r2SCAN meta-GGA run on low-density amorphous InGaZnO4 (5.24 g/cm³), O atom (bonded to 1 Ga and 3 Zn at 1.95 to 2.12 Å), defect-free, quenched sample 8 (remark: such values missed their lab check; a learned potential made the glass) finished: ¹⁷O NMR quadrupolar coupling parameter C_Q = -2.64 MHz, EFG tensor asymmetry = 0.81
RPBE//rev-vdW-DF2 run on dissociation of adsorbed AlF into adsorbed Al and adsorbed F on Al/Ir-terminated IrAl(110) finished: barrier height from the adsorbed reactant to the transition state = 2.07 eV, transition-state energy relative to the gas-phase reactant = -0.83 eV
transition-state theory on ωB97M-V//PBE0-D3(BJ) with Lindemann falloff run on gas-phase reaction cyclo[C(CH(CH3)2)CH2CH2CH(CH3)CH2CH] → cyclo[C(CH(CH3)2)CHCH2CH(CH3)CHCH] + H2 (remark: this method missed its lab check on main-group rates) finished: base-10 logarithm of the reaction rate constant in s⁻¹ at 300 °C in N2 at 100 Pa = -11.3
RPBE ΔSCF on r²SCAN+rVV10 geometries run on bare Al(111) slab, C atom (bonded to 3 H and C; one of 2 alike) of intact adsorbed ZnEt2, coverage 0.91 per nm² (remark: its lab check passed, but had no case like this; at best metastable, as a reacted form is lower) finished: C 1s XPS peak position on a Fermi-referenced binding-energy scale calibrated with one measured line = 284.54 eV
ωB97X-D3(BJ) run on gaseous MnF3, name: manganese trifluoride finished: ZPE = 0.169 eV
HSE06 on r²SCAN geometries run on interstitial Mo in amorphous HfSiO4, mean over cells' lowest sites (remark: not checked against measurements; a learned potential made the glass; charge or spin leaves the guest in some cells) finished: donor level (1+/0) above Ev = 4.47 eV
ωB97M-V/SMD//B3LYP-D4 with no outer waters run on water-solvated [TaO(C3H7NO2)(OH)3(H2O)] complex, distorted octahedral, singlet, ligand bound by 1 carboxyl O, protonated at amine N; ligand, in any protonation state: L-alaninate finished: HOMO level = -10.372 eV, E_LUMO (possibly a diffuse state) = 0.751 eV, ΔG_solv (implicit solvent) = -345.2 kJ/mol, electric dipole moment = 29.98 D
r²SCAN-D4//ωB97X-D3(BJ) run on the gas-phase ion-pair formation e⁻ + SnMe3I → SnMe3⁺ + I⁻ + e⁻ (remark: not checked against measurements) finished: reaction threshold energy from thermochemistry at 0 K = 6.40 eV
optB86b-vdW on r²SCAN geometries run on Ru [P63/mmc], Si migration by the vacancy mechanism, on Ru's site, paired with a vacancy of Ru (remark: not checked against measurements) finished: migration energy in the (001) plane = 1.74 eV, upper bound on the 3D migration barrier = 1.75 eV, peak energy of the highest impurity–vacancy exchange step, measured from the most strongly bound impurity–vacancy pair = 0.58 eV, binding energy of the solute–vacancy pair (positive values mean binding) = 0.33 eV
ωB97M-V without VV10//ωB97X-D3(BJ) run on gaseous Ge(vinyl)2, name: divinylgermanium (remark: not checked against measurements) finished: static electronic polarizability (αxx + αyy + αzz)/3 = 13.3 Å3
r²SCAN+rVV10 run on fluorinated bixbyite In2O3(111) (3.4 bridging F/nm²) after adsorption of 0.6 HF/nm², 1.78 nm² cell finished: ΔE_vac vs. the unmodified surface (referenced to the potential deep in the slab) = -0.16 eV
PBE0-D3(BJ) run on gaseous [AlH2Cl]2 finished: shortest center-to-ligand Al-H distance = 1.563 Å, longest Al-H bond length, centre to ligand = 1.734 Å, shortest center-to-ligand Al-Cl distance = 2.093 Å, longest Al-Cl bond length, centre to ligand = 2.307 Å, q_IAO of the central Al = 0.84 e, Bader partial charge on the Al centre = 2.33 e
RPBE//rev-vdW-DF2 run on tetragonal Pt2Si [I4/mmm], (101)-oriented surface, outer planes as cut: Si/Pt/Pt/Si at depths of 0.0/0.8/2.5/3.3 Å, axes: 4.0 × 4.0 × 6.0 Å (remark: not checked against measurements) finished: workfunction = 4.64 eV; vs lab value: Pt2Si (I4/mmm): work function 5.6 eV (approximate mid-value of reported values)
r2SCAN meta-GGA run on stack of monoclinic ZrO2(010) between TiN(001) electrodes, interface 1 (remark: one small model of the interface; the same calculation in HSE06 failed its lab check on electron barriers) finished: valence band offset between the electrode Fermi level and the oxide VBM = 3.78 eV
HSE06 hybrid DFT run on anatase TiO2, titanium-site tin, charge +1, spin 1/2, about C2v symmetry, nucleus: O with 3 Ti at 1.92 to 1.99 Å, 2.71 Å from the atom with the most spin, mean of 4 alike finished: ¹⁷O principal hyperfine coupling constant (smallest in magnitude) = -1.84 MHz, principal component of A(¹⁷O) with the second-largest magnitude = -1.97 MHz, largest-magnitude principal value of the ¹⁷O hyperfine tensor = -23.1 MHz, core-polarization contribution to the ¹⁷O isotropic hyperfine coupling constant = 5.88 MHz
r²SCAN ΔSCF on r²SCAN+rVV10 geometries run on dried amorphous SiO2, with strained, exposed Si and 1.4 free OH per nm², Zr atom (in Cl3Zr; bonded to 3 Cl, and to O of the surface) of reacted ZrCl4 (split into Cl3Zr (on O) and Cl (on Si)), coverage 0.69 per nm² (remark: not checked against measurements; one small patch, and a learned potential made the glass; the surface is metastable, as it has a lower form; other products may be lower; less sure for a transition metal in a compound) finished: Zr 3d5/2 CLS relative to Zr coordinated to 4 Cl in an isolated ZrCl4 molecule = -0.84 eV, initial-state Zr 3d5/2 chemical shift referenced to Zr bonded to 4 Cl atoms in the free ZrCl4 molecule = -0.30 eV, Zr 3d5/2 final-state shift (screening part only) vs. Zr bonded to 4 Cl in ZrCl4(g) = -0.54 eV
RPBE run on a single Cu adatom on Co(0001) with Bi in a quarter of its top layer (remark: the same calculation in r2SCAN+rVV10 missed its lab check on metal adatoms; the adatom is metastable, as it's lower once it enters or rearranges the surface; the added element's arrangement is assumed) finished: adatom binding energy relative to the free atom (negative = bound) = -2.191 eV
HSE06-D3(BJ)//r²SCAN+rVV10 with a ωB97M-V cluster correction run on Si(111):H (one H per top-layer Si), reaction Si-H* + SiH3(NiPr2) → Si-SiH3* + HNiPr2 (ligand exchange on a hydrogen-ended surface), 1.15 nm² cell (remark: not checked against measurements) finished: adsorption energy prior to reaction (negative values indicate binding) = -0.52 eV, energy of reaction ΔEr (reactants and products both separated) = 0.00 eV, net energy change for adsorption plus surface reaction, starting from separated reactants and excluding product desorption = -0.34 eV, E_des of the gas-phase product = 0.34 eV
r²SCAN+rVV10//rev-vdW-DF2 run on PtF5 adsorbed on the Pt(111) surface (remark: the same calculation in rev-vdW-DF2 missed its lab check) finished: Ead (negative = bound) = -4.24 eV, formation energy with Pt(s), HF(g) and H2(g) as reference states = 3.75 eV
r2SCAN meta-GGA run on 4H-SiC [P63mc], F on C's site next to P on Si's site, 4H polytype, charge 0, C1 symmetry, atom: the defect's F, with 2 Si as neighbours finished: largest wavenumber from the one-atom partial Hessian (rest of the lattice frozen) = 659 1/cm, middle principal Einstein frequency of the atom with the rest of the lattice held fixed = 249 1/cm, single-atom vibrational frequency in the softest direction with all other atoms frozen = 205 1/cm
r²SCAN+rVV10 run on monoclinic Hf0.5Zr0.5O2 (P21/c) alloyed with C at 3.12% of the metal sites, stress-free, one quasi-random Zr16Hf15CO64 cell (remark: not checked against measurements) finished: Hill bulk modulus, BH = 196 GPa, polycrystalline shear modulus in the Hill approximation = 93 GPa
PBEsol ΔSCF on r²SCAN+rVV10 geometries run on pristine monoclinic HfO2(-111), surface Hf atom (bonded to 6 O, and to Cl of the adsorbate; 0.9 Å below the adsorbate-free surface's top heavy atom) beside the adsorbed product of the step MoO2Cl2 → MoO2Cl* + Cl*, coverage 0.76 per nm² (remark: its lab check passed, but had no case like this; its calibration, in a metal, may not carry over; the product may have lower forms; less sure for a transition metal in a compound) finished: EB(Hf 4f7/2) (adsorbate-free surface E_vac = 0, calibrated to one experimental line) = 21.68 eV
PBE0-D3(BJ)//ωB97X-D3(BJ) run on gaseous ZrBr, name: zirconium monobromide (remark: a ground state's spin is unsure) finished: vertical ionization potential = 6.69 eV
rev-vdW-DF2//r²SCAN+rVV10 run on Mo(110) (clean surface), reaction SiMe2(NMe2)2 → SiMe2(NMe2)* + NMe2* (SiMe2(NMe2)2 = bis(dimethylamino)dimethylsilane), 1.12 nm² cell (remark: not checked against measurements) finished: energy change of reaction from isolated reactants to adsorbed products = -2.21 eV
HSE06 ΔSCF on r²SCAN+rVV10 geometries run on pristine bixbyite-type Y2O3(111), C atom (in C2H3O2; bonded to 3 H and C) of reacted acetic acid (split into C2H3O2 (on Y) and H (on O)), coverage 0.52 per nm² (remark: its lab check passed, but had no case like this; other products may be lower) finished: EB(C 1s) (adsorbate-free surface E_vac = 0, calibrated to one experimental line) = 290.59 eV
DD-RSH-CAM run on zinc-blende GaAs [F-43m], Ru on Ga's site (remark: not converged with the cell's size; spin-orbit coupling matters here, and is left out; less sure for a partly filled d or f shell) finished: acceptor level (0/1-) above Ev = 1.32 eV, acceptor level (0/1-) below Ec = 0.26 eV
HSE06 on r²SCAN geometries run on amorphous indium gallium oxide with an atomic In:Ga ratio of 1:5, O atom (bonded to 3 Ga at 1.84 to 2.07 Å), defect-free, quenched sample 1 (remark: such values missed their lab check; a learned potential made the glass) finished: ¹⁷O NMR quadrupolar coupling parameter C_Q = -4.02 MHz
LAK run on LaOsSi3 [I4mm], r2SCAN structure finished: Sharvin conductance per unit area through the (001) plane = 0.521 ×10¹⁵ S/m², Sharvin conductance per unit area through the (100) plane = 0.369 ×10¹⁵ S/m², Sharvin conductance per unit area through the (110) plane = 0.356 ×10¹⁵ S/m², Sharvin conductance per unit area through the (101) plane = 0.399 ×10¹⁵ S/m², Sharvin conductance per unit area through the (111) plane = 0.375 ×10¹⁵ S/m²
r²SCAN on HSE06 geometries run on alpha-Al2O3 [R-3c], chlorine-vacancy pair (Cl_O–V_O), charge 0, spin 1/2, about C1 symmetry, nucleus: O with 4 Al at 1.82 to 2.01 Å, 2.62 Å from the atom with the most spin finished: ¹⁷O NQCC = 2.09 MHz, Voronoi spin population of the atom = 0.058 electrons
one-shot HSE06 on r²SCAN+rVV10 orbitals and geometries run on substrate-free Hf0.5Zr0.5O2 film with a thickness of 8 cation layers, cut parallel to the (101) plane of the polar Pca21 crystal, polar axis c, Hf and Zr in alternate planes, at +3% biaxial strain, bare (remark: this method missed its lab check; it may have no barrier to the lower form; only metastable; the k-mesh can miss a band edge) finished: bulk-referenced ionization potential of the positively polarized surface = 6.61 eV, depth of the bulk valence band maximum below the vacuum level of the negative polar face = 7.68 eV
HSE06+D3(BJ)//r²SCAN+rVV10 run on single C atom adsorbed on monolayer WSe2 (remark: not checked against measurements; the adatom is metastable, as it's lower once it enters or rearranges the surface) finished: adatom binding energy relative to the free atom (negative = bound) = -4.100 eV
B2GP-PLYP-D3(BJ)//ωB97X-D3(BJ) run on the gas-phase dissociation FeOCl2 → FeOCl + Cl (remark: not checked against measurements; the double hybrid and the other functionals disagree; spin-contaminated; a ground state's spin is unsure) finished: energy required to break the bond at T = 0 K = 1.29 eV